Calculated properties

freestanding Hf0.5Zr0.5O2 membrane with (110) faces and 8 cation layers, derived from the monoclinic P21/c polymorph, Hf and Zr in alternate planes, with 1 H2O taken up on each face per 38 Å² cell by one-shot HSE06 on r²SCAN+rVV10 orbitals and geometries (remark: not checked against measurements) → energy relative to the bulk monoclinic (P21/c) phase and free H2O at 0 K 211.6 meV per cation, energy of the crystal that it was cut from relative to the bulk monoclinic (P21/c) phase 0.1 meV per cation